Simulation summary

rVV10 predicts that C8H2Cl4O4 in C2/m (remark: doubtful) has an electron band mass of 2.12 m_0.

r²SCAN+D3(BJ) predicts that CBr3F3Si in C2/m has a ΔH_f of -1.4 eV atom⁻¹.

GGA-PBEsol predicts that CoB2O4 in C2/c (spins up-down-up-down) has an average nearest-neighbor distance of 1.543 Å.

HSE predicts that Zn5MgSe6 in P-62m has a computed E_gap of 1.2 eV.

GGA-PBEsol predicts that ZrCaSeO6 in P312 (-0.8% biaxial strain in the (11-20) plane) has a mean atomic volume of 13 Å^3/atom.

r²SCAN predicts that CuFeAg2As2O8 in P-4 has a stiffness matrix element C13 of 51.73 GPa, a stiffness matrix element C33 of 39.88 GPa, a stiffness matrix element C44 of 18.96 GPa, a largest atomic spin magnetic moment of 3.609 μ_B, a Poisson's ratio (Hill) of 0.342 and a longitudinal acoustic velocity (polycrystalline average) of 4.144 km s⁻¹.

GGA-PBEsol predicts that Fe2UP2 in P4/nmm has a lowest Γ-point phonon frequency excluding acoustic modes (imaginary reported as negative) of 72.49 1/cm.

GGA-PBEsol predicts that ZnMg5 in Amm2 (+2% biaxial strain in the (100) plane) has a mean atomic volume of 21 Å^3/atom.

DD-r²SCANH gives PdSrBr6 in R-3 (+2% uniaxial strain along [1-100]) a computed E_gap of 2.0 eV.

r²SCAN gives Au4S3 in I41/amd (on the lattice of Cu4S3) an average nearest-neighbor distance of 2.195 Å and a mean first-shell distance at the Au site of 2.235 Å.

r²SCAN gives AsSnPS6 in R3 a mean atomic volume of 21 Å^3/atom.

r²SCAN predicts that In3Cd2ZnTi in C2/m has a mean atomic volume of 22 Å^3/atom.

r²SCAN+D3(BJ) gives C2I4O2Pt2 in C2/c (+0.8% biaxial strain in the (010) plane) (remark: doubtful) a hole conductivity effective mass (directional harmonic mean) of 1.889 m_0.

PET-OMat-S (machine-learned potential) predicts that W5Ta4 in C2/m has a mean atomic volume of 17 Å^3/atom.

r²SCAN gives ZnCu2GeTe4 in Aem2 an electronic density of states near the Fermi level (within about 0.4 eV) of 0.123 states/eV per atom and a relative energy vs. I-42m ordering of 2.079 meV atom⁻¹.

GGA-PBEsol gives Hg3BeS4 in P-43m a stiffness matrix element C44 of 32.22 GPa, a Poisson's ratio (Hill) of 0.348, a longitudinal acoustic velocity (polycrystalline average) of 3.761 km s⁻¹, a v_t (polycrystal) of 1.815 km s⁻¹ and a Debye temperature Θ_D from the average sound velocity of 216.5 K.

MACE-MPA-0 (machine-learned potential) predicts that Ag4HfSc3 in P4/mmm has a mean atomic volume of 20 Å^3/atom.

GGA-PBEsol predicts that NbZrHfN2 in R3m has a mean atomic volume of 13 Å^3/atom.

LAK predicts that TaVSiC3 in P3m1 (-1% uniaxial strain along [1-100]) has an electronic density of states near the Fermi level (within about 0.2 eV) of 0.416 states/eV per atom.

r²SCAN+rVV10 predicts that PbSe in I4/mmm has a computed E_gap of 0.6 eV. When PbSe (cubic, Fm-3m) is measured, the band gap is 0.28 eV (298 K).

GGA-PBEsol gives Sc3As2Se in P63/mmc (-3% uniaxial strain along [0001]) a mean atomic volume of 20 Å^3/atom.

GGA-PBEsol gives Cu2Au2La in I4/mmm an incompressibility of 107 GPa.

r²SCAN+rVV10 predicts that GaIn4N4Sb in R3m has a calculated density of 6.668 g cm⁻³, an average nearest-neighbor distance of 2.161 Å, an a-axis length of 3.397 Å, a unit-cell edge length c of 52.83 Å and a ⟨d_NN⟩ (Ga site, 4-fold coordination) of 2.012 Å.

PET-OMat-S (machine-learned potential) predicts that Al5Mn2Sc in I4/mmm (+1.6% biaxial strain in the (001) plane, other dimensions held) has a strain energy per atom of 5.907 meV atom⁻¹ and an average in-plane stress (tensile positive) of 3.723 GPa.

GW (G₀W₀@PBE) predicts that InF3 in R-3c (-3% biaxial strain in the (0001) plane) has a computed E_gap of 7.4 eV. In the lab, unstrained InF3 (R-3c) shows a band gap of 8.2 eV.

HSE gives Zn2MnBa2As2O2 in I4/mmm (spins alternating (101) planes) a largest atomic spin magnetic moment of 4.449 μ_B.

r²SCAN predicts that Pt7Ti in P-6m2 has a calculated density of 19.23 g cm⁻³, an average nearest-neighbor distance of 2.756 Å, an a-axis length of 5.530 Å, a unit-cell edge length c of 4.608 Å and a ⟨d_NN⟩ (Pt site, 12-fold coordination) of 2.784 Å.

HSE gives Ga3N2P in Cmc21 an a-axis length of 10.23 Å, a b of 5.872 Å, a unit-cell edge length c of 5.535 Å, a calculated density of 5.355 g cm⁻³ and an average nearest-neighbor distance of 2.031 Å.

GFN1-xTB (tight binding) predicts that Zr2Se5S in Pm (remark: doubtful: the gap is so narrow that the bands may be inverted) has an electron band mass of 0.17 m_0.

rVV10 gives C3H6CrN2O6 in P21/m a computed lowest direct band-gap energy E_dir of 1.287 eV.

GGA-PBEsol gives Zr2N2O in I4/mmm (+1% biaxial strain in the (100) plane) (remark: doubtful) a hole conductivity effective mass (directional harmonic mean) of 0.755 m_0.

LDA (VWN) gives Ag4Mo in I4/m a magnetic moment of 0.4 μB per atom.